DFT results

r²SCAN+rVV10 predicts that a surface Pt atom (bonded to 9 Pt, and to W of the adsorbate; 0.3 Å above the adsorbate-free surface's top heavy atom) beside the adsorbed product of the step WF6 → WF5* + F* on clean (111) surface of platinum (θ = 0.94 nm⁻²) (remark: the program warned about the relaxation's electronic state; the product may have lower forms) has a d_min(Pt–Pt) of 2.79 Å, a longest Pt–Pt bond length of 2.97 Å and a substrate–adsorbate bond distance d(Pt–W) of 2.46 Å.